## POF (P2₁), +3.6% uniaxial strain along [001]
DFT (LDA) results
remark: doubtful: the cell may not be fully relaxed
mean electron mass: 1.42 electron masses